Calculated properties

| compound | symmetry | system | theory | result | expt. |
|---|---|---|---|---|---|
| Ba2Pb | C2/m, No. 12 | - | hybrid DFT (HSE06) | V/N 44 Å³/atom | - |
| LiTlTe2 | I-42d | temperature: 600, bands: hse06, carriers: holes, doping: 19 | r2SCAN's bands fitted to HSE06's (with spin-orbit coupling) | SOC-included HSE06 gap of the input bands 1.08 eV | - |
| ScCoSi | Pnma, No. 62 | - | DFT (r2SCAN) | net magnetization 0.0 μB per atom | - |
| MgIrSbS3 | P21, No. 4 | - | r2SCAN+rVV10 | shear modulus G 61 GPa; elastic modulus 153 GPa | - |
| AuGa5Te8 | P-42m, No. 111 | temperature: 300 | Boltzmann equation in r2SCAN+rVV10 | r2SCAN BTE lattice thermal conductivity at 300 K, averaged over x, y and z 1.40 W/mK; average phonon linewidth-to-frequency ratio at 300 K from the Boltzmann transport equation with r2SCAN 2.15 %; Wigner coherence term as a fraction of the total lattice thermal conductivity at 300 K (r2SCAN, Boltzmann transport) 8.22 % | - |
| Hg3ZnS4 | I-42m | - | r2SCAN+rVV10 | shear modulus G 17 GPa; elastic modulus 47 GPa | - |
| MgSnP2 | P41212 | - | hybrid DFT (HSE06) | theoretical direct gap Eg^dir 2.13 eV | - |
| AgAlO2 | P63/mmc, No. 194 | - | DFT (r2SCAN) | r2SCAN Boltzmann-transport lattice thermal conductivity κl along the best-conducting direction at 300 K 44.63 W/mK | - |
| LiO2 | P4/mbm, No. 127 | - | DFT (r2SCAN) | net magnetization 0.0 μB per atom | - |
| Cs2AgNbTe4 | Fddd, No. 70 | - | r2SCAN+rVV10 | crystallographic density Dx 5.05 g/cm^3; decomposition energy ΔEd (compound minus competing phases) -17 meV atom⁻¹; energy of cohesion 3.51 eV/atom | - |
| In2Se2S | P61 | - | r2SCAN+rVV10 | V/N 28 Å³/atom | - |
| Pd2InSn | Fm-3m | - | DFT (r2SCAN) | shear modulus G 25 GPa; elastic modulus 70 GPa | - |
| NaInTe2 | R-3m, No. 166 | - | DFT (r2SCAN) | net magnetization 0.0 μB per atom | - |
| La2TiNbO3N3 | R3, No. 146 | - | DFT (r2SCAN) | crystallographic density Dx 6.56 g/cm^3; decomposition energy ΔEd (compound minus competing phases) 10 meV atom⁻¹; energy of cohesion 6.74 eV/atom | - |
| Sr4Sb2Se | Cc, No. 9 | - | G0W0 from r2SCAN (with r2SCAN's spin-orbit coupling added) | theoretical minimum direct band gap (G0W0+SOC) 2.07 eV; lowest direct bandgap relative to the fundamental bandgap (one-shot GW with spin-orbit interaction) 0.00 eV | - |
| (100)-oriented cubic ReO3 surface | Pm-3m, No. 221 | - | DFT (r2SCAN) | WF 5.9 eV | ReO3 (Pm-3m): work function 6.75 eV (polycrystalline thin film) |